{"formula": "Sr₃Ga₂N₄", "sg": "C2/c, #15", "case": "at 600 K", "xc": "r²SCAN", "frequency ω at which the normalized cumulative κL of 100 nm grains reaches 50% [cm^-1]": 61, "frequency ω at which the normalized cumulative κL of 100 nm grains reaches 90% [cm^-1]": 201}